DFT results

compound, space group, case, method, remark, result
CoPt4, I4/m, -, r2SCAN+SOC, -, net moment 0.65 μB/atom
InScB2Sb4, I-42m, -, HSE06, doubtful, calculated band gap 0.26 eV
BiTeS, C2/m, +1.2% uniaxial strain along [010], PET-OMAD-S (machine-learned potential), -, volume 30.1 Å³/atom
Sr3Co2O6 (strontium cobalt oxide), I4/mmm, -, BEEF-vdW, doubtful: it includes the strain energy of another functional's geometry, energy of formation -2.04 eV/atom
GeBi2Se4, R-3m, at 0.5 GPa, HLE17, -, calculated band gap 0.96 eV
Hf2TaIrO8 (hafnium tantalum iridium oxide), Cmm2, -, r2SCAN, -, hole mass (harmonic mean over directions) 1.839 m_e
Ni6SiGa, P4/mmm, -, r2SCAN+rVV10, -, energy of formation -0.37 eV/atom
HfZrTiSe6 (hafnium zirconium titanium selenide), P312, -, vdW-DF-cx, doubtful: the gap is so narrow that the bands may be crossed or inverted, calculated smallest direct gap 0.644 eV
VAu3Cu2, P4/mmm, -, PET-MAD-S 1.6 (machine-learned potential), not the ground state, lowest optical phonon at the zone centre (negative if imaginary) 55.92 cm⁻¹
AgCuZnSiSe4, I-4, +1% biaxial strain in the (100) plane, LDA, -, lowest optical phonon at the zone centre (negative if imaginary) 47.64 cm⁻¹
NaAgGa2S4 (sodium silver gallium sulfide), I-42m, -, PBEsol, doubtful, hole mass (harmonic mean over directions) 0.974 m_e
Rb-Au compound RbAu5, P6/mmm, -, r2SCAN+SOC, -, density of states within about 0.2 eV of the Fermi level 0.221 states/eV per atom